Computed values

According to LC-ωPBE-D3(BJ)/SMD//B3LYP-D4, the aqueous cleavage of the Si-C bond of Si(OH)2-CH2 in the ring Si(OH)2CH2(SiH2CH2) (a cluster model of SiC or SiCO) by HF (3 further explicit waters, etchant at 1 mol/L, associative path) (remark: this method missed its lab check) has an effective activation Gibbs energy at 25 °C (maximum rise above the lowest preceding minimum, reactants included) of 103.4 kJ/mol and a per-bond log10 TST rate (rate in s⁻¹) for 1 M etchant at T = 25 °C of -5.3. According to ωB97M-V/C-PCM//B3LYP-D4, hydrolytic cleavage of the germanium–oxygen bond of the GeO₂ model compound Ge(OH)₃-OGe(OH)₃ by H2O in an aqueous medium (A-type (associative) path, +1 explicit H2O, neat water) (remark: this method missed its lab check) has an effective activation Gibbs energy at 25 °C (maximum rise above the lowest preceding minimum, reactants included) of 69.8 kJ/mol and a log10 k (Eyring, per bond, k in s⁻¹, 25 °C, pure water) of 0.6. At the ωB97M-V/C-PCM//B3LYP-D4 level, the aqueous cleavage of the B-O bond of B(OH)F-OSi(OH)₃ (a cluster model of borosilicate glass) by OH⁻ with N(CH₃)₄⁺ (3 extra explicit H2O, [preassociated etchant] = 1 M, associative alternative to the lowest-energy path found) (remark: this method missed its lab check) shows an effective activation Gibbs energy at 25 °C (maximum rise above the lowest preceding minimum, reactants included) of 87.9 kJ/mol. At the LC-ωPBE-D3(BJ)/SMD//B3LYP-D4 level, the reaction in which H₂PO₄⁻ helps water split the Si–N bond of the silicon nitride model fragment Si(NHSiH₃)₃-NH₂ in an aqueous medium (plus 3 explicit H2O, etchant conc. 1 M, proceeding associatively on a path other than the lowest found) (remark: this method missed its lab check; ωB97M-V's Si-N barriers are far below those from measured etch rates) shows an effective activation Gibbs energy at 25 °C (maximum rise above the lowest preceding minimum, reactants included) of 50.7 kJ/mol. According to LC-ωPBE-D3(BJ)/SMD//B3LYP-D4, the aqueous cleavage of the Si-O bond of Si-OH at a corner of the cube Si8O12, whose other corners bear H (a cluster model of SiO2) by water (3 additional explicit water molecules, pure water, associative pathway, not the lowest one found) (remark: this method missed its lab check) has an effective activation Gibbs energy at 25 °C (maximum rise above the lowest preceding minimum, reactants included) of 93.1 kJ/mol. According to ωB97M-V/SMD//B3LYP-D4, the aqueous cleavage of the Si-Ge bond of Si(GeH3)(SiH3)(OH)-GeH3 (a cluster model of SiGe) by HF2⁻ (3 further explicit waters, etchant at 1 mol/L, associative path) (remark: this method missed its lab check; ωB97M-V's barriers for Ge and SiGe are far above those from measured etch rates) has an effective activation Gibbs energy at 25 °C (maximum rise above the lowest preceding minimum, reactants included) of 56.5 kJ/mol, a per-bond log10 TST rate (rate in s⁻¹) for 1 M etchant at T = 25 °C of 2.9 and a per-bond log_10(k_TST/L mol⁻¹ s⁻¹) at 25 °C in the dilute limit of 2.9. According to PBE0-D3(BJ)/SMD//B3LYP-D4, hydrolytic Si–N scission mediated by aqueous NH₃ in a Si(OH)₃-NHSi(OH)₃ cluster representing silicon nitride (extra explicit waters: 3, etchant: 1 M, mechanism: associative) (remark: this method missed its lab check; ωB97M-V's Si-N barriers are far below those from measured etch rates) has an effective activation Gibbs energy at 25 °C (maximum rise above the lowest preceding minimum, reactants included) of 53.1 kJ/mol and a per-bond log10 TST rate (rate in s⁻¹) for 1 M etchant at T = 25 °C of 3.5. At the ωB97M-V/SMD//B3LYP-D4 level, aqueous-phase rupture of the Nb–N linkage in NbO(OH)₂-NHNbO(OH)₂, a molecular model of surface-oxidised niobium nitride, by water alone (model with 3 extra explicit waters, bond hydrolysis in pure water) (remark: this method missed its lab check; the metal has fewer neighbors than in many solids, so may react far more easily than its film; the metal may hold too few waters; ωB97M-V's barriers on metals are below measured ones; forms with a further bridge, which can be much lower, were left out) shows an effective activation Gibbs energy at 25 °C (maximum rise above the lowest preceding minimum, reactants included) of 28.0 kJ/mol and a log10 k (Eyring, per bond, k in s⁻¹, 25 °C, pure water) of 7.9. According to DLPNO-CCSD(T)/CBS//B3LYP-D4 plus ωB97M-V/SMD solvation, the aqueous-phase reaction in which the HO₂⁻ anion oxidizes the Si-H bond of a Si(SiH₃)₃-H cluster used to model silicon (+1 explicit H2O, [etchant] = 1 M, multi-step oxidation mechanism) (remark: this method missed its lab check; with so few waters the barrier may be far off) has an effective activation Gibbs energy at 25 °C (maximum rise above the lowest preceding minimum, reactants included) of 69.6 kJ/mol and a per-bond log10 TST rate (rate in s⁻¹) for 1 M etchant at T = 25 °C of 0.6. At the PBE0-D3(BJ)/SMD//B3LYP-D4 level, the H₃PO₄-promoted aqueous-phase hydrolysis of the Si-O linkage in the SiF₃-OSi(OSiH₃)₃ cluster representing SiO₂ (plus 3 explicit H2O, etchant conc. 1 M, proceeding associatively on a path other than the lowest found) (remark: this method missed its lab check; rough, as a constrained structure stands in for a saddle) shows an effective activation Gibbs energy at 25 °C (maximum rise above the lowest preceding minimum, reactants included) of 45.1 kJ/mol. According to PBE0-D3(BJ)/SMD//B3LYP-D4, aqueous-phase scission of the yttrium–oxygen bond in YCl₂(H₂O)-OY(OH)₂(H₂O) (a molecular model for Y₂O₃) by the OH⁻ ion (extra explicit H2O: 3, etchant: 1 mol/L, reaction type: hydrolysis) (remark: this method missed its lab check; the metal has fewer neighbors than in many solids, so may react far more easily than its film; the metal may hold too few waters; ωB97M-V's barriers on metals are below measured ones; forms with a further bridge, which can be much lower, were left out) has an effective activation Gibbs energy at 25 °C (maximum rise above the lowest preceding minimum, reactants included) of 50.9 kJ/mol and a per-bond log10 TST rate (rate in s⁻¹) for 1 M etchant at T = 25 °C of 3.9. According to PBE0-D3(BJ)/SMD//B3LYP-D4, the aqueous cleavage of the Zr-O bond of Zr(OH)F2-OZr(OH)3 (a cluster model of ZrO2) by HF2⁻ (3 further explicit waters, etchant at 1 mol/L, a path on which the metal first binds the new group) (remark: this method missed its lab check; the metal has fewer neighbors than in many solids, so may react far more easily than its film; the metal may hold too few waters; ωB97M-V's barriers on metals are below measured ones; forms with a further bridge, which can be much lower, were left out) has an effective activation Gibbs energy at 25 °C (maximum rise above the lowest preceding minimum, reactants included) of 46.3 kJ/mol and a per-bond log10 TST rate (rate in s⁻¹) for 1 M etchant at T = 25 °C of 4.7. According to ωB97M-V/SMD//B3LYP-D4, aqueous Si-N acid hydrolysis of Si(OH)₃-NHSiH₃ (SiN cluster model) with H₃O⁺ (extra explicit waters: 6, etchant: 1 M, mechanism: associative) (remark: this method missed its lab check; ωB97M-V's Si-N barriers are far below those from measured etch rates) has an effective activation Gibbs energy at 25 °C (maximum rise above the lowest preceding minimum, reactants included) of 34.4 kJ/mol, a per-bond log10 TST rate (rate in s⁻¹) for 1 M etchant at T = 25 °C of 6.8 and a per-bond log_10(k_TST/L mol⁻¹ s⁻¹) at 25 °C in the dilute limit of 6.8. According to PBE0-D3(BJ)/SMD//B3LYP-D4, the aqueous cleavage of the Si-H bond of Si-H on the dimer of a nine-atom cage cut from Si(100) and capped with H (a cluster model of silicon) by F⁻ with NH4⁺ (associative mechanism, 3 additional explicit waters, preformed etchant complex at 1 mol/L) (remark: this method missed its lab check) has an effective activation Gibbs energy at 25 °C (maximum rise above the lowest preceding minimum, reactants included) of 115.8 kJ/mol and a log10(k_Eyring/s⁻¹) per bond at 25 °C with 1 mol/L pre-associated etchant of -7.5. According to ωB97M-V/C-PCM//B3LYP-D4, the aqueous cleavage of the Si-F bond of Si(SiH3)3-F (a cluster model of silicon after a halogen's etch) by water (4 further explicit waters, in pure water, associative path) (remark: this method missed its lab check) has an effective activation Gibbs energy at 25 °C (maximum rise above the lowest preceding minimum, reactants included) of 89.4 kJ/mol and a log10 k (Eyring, per bond, k in s⁻¹, 25 °C, pure water) of -2.9. At the r2SCAN-D4/SMD//B3LYP-D4 level, H₃PO₄ attack on a Si(OH)₂F-OSi(OH)₃ cluster representing SiO₂ with Si–O bond rupture in aqueous medium (no extra explicit waters, [etchant] = 1 mol/L, alternative (non-lowest) associative route) (remark: this method missed its lab check) shows an effective activation Gibbs energy at 25 °C (maximum rise above the lowest preceding minimum, reactants included) of 62.9 kJ/mol.